According to WC, Sc2Al3GaN6 (space group Cm, monoclinic) (remark: doubtful: it includes the strain energy of another functional's geometry) has an enthalpy of mixing ΔH_mix from the C2/m end members Sc5GaN6 and Al5GaN6 of 81.64 meV/atom.